bcc Fe: calculated and measured properties

Resistivity at 300 K
- calculated, PBEsol: 5.9 μΩ cm
- calculated, phonons alone in PBEsol, with the spins held in order, at 300 K: 5.92 μΩ cm
- experiment: 10 μΩ cm (α, bcc, 293 K)
- experiment: 10.1 μΩ cm (bcc)
- experiment: 9.71 μΩ cm (alpha)
- experiment: 9.7 μΩ cm (bcc, 293 K)

Poisson's ratio
- calculated, r2SCAN+rVV10: 0.332
- calculated, CHGNet 0.3.0 (machine-learned potential): 0.391
- calculated, optB88-vdW: 0.305
- calculated, LDA: 0.298
- calculated, SCAN: 0.435
- calculated, revPBE: 0.312
- calculated, r2SCAN: 0.337
- calculated, RPBE: 0.315
- calculated, r2SCAN+D4: 0.333
- calculated, BLYP: 0.331
- calculated, EAM (force field): 0.292
- calculated, r2SCAN+D3: 0.332
- calculated, PBE: 0.309
- calculated, PBEsol: 0.3
- experiment: 0.28 (welded)

Thermal expansion at 300 K
- calculated, r2SCAN, quasi-harmonic to first order: 11.9 10⁻⁶/K
- calculated, r2SCAN: 11.9 10⁻⁶/K
- experiment: 11.8 10⁻⁶/K (298 K)
- experiment: 12 10⁻⁶/K (α)
- experiment: 12.1 10⁻⁶/K (pure)
- experiment: 11.76 10⁻⁶/K (298 K)

C11
- calculated, optB88-vdW: 296.1 GPa
- calculated, LDA: 361.6 GPa
- calculated, optB86b-vdW: 298.1 GPa
- calculated, r2SCAN+D4: 230 GPa
- calculated, r2SCAN+rVV10: 229.9 GPa
- calculated, PBE: 278.1 GPa
- calculated, revPBE: 252.4 GPa
- calculated, PBEsol: 323.5 GPa
- calculated, vdW-DF2: 230 GPa
- calculated, r2SCAN+D3: 232 GPa
- calculated, MEAM (force field): 242.3 GPa
- calculated, revPBE+D3: 310 GPa
- calculated, r2SCAN: 227.3 GPa
- calculated, PBE+D3: 309 GPa
- experiment: 228 GPa (single crystal, 298 K, adiabatic)

Cohesive energy
- calculated, r2SCAN: 4.66 eV/atom
- calculated, PBE: 4.91 eV/atom
- calculated, r2SCAN+rVV10: 4.92 eV/atom
- experiment: 406 kJ/mol, or 4.21 eV per atom (enthalpy of atomisation)

Transverse speed of sound
- calculated, MEAM (force field): 3.304 km/s
- calculated, PBEsol: 3.467 km/s
- calculated, PBE: 3.207 km/s
- calculated, SCAN: 1.72 km/s
- calculated, vdW-DF2: 2.87 km/s
- calculated, EAM (force field): 3.194 km/s
- calculated, revTPSS: 3.416 km/s
- calculated, SevenNet-0 (machine-learned potential): 2.627 km/s
- calculated, BLYP: 2.87 km/s
- calculated, AM05: 3.395 km/s
- calculated, r2SCAN: 2.9 km/s
- calculated, LDA: 3.645 km/s
- calculated, MACE-MPA-0 (machine-learned potential): 3.563 km/s
- calculated, RPBE: 2.981 km/s
- experiment: 3.22 km/s (soft iron)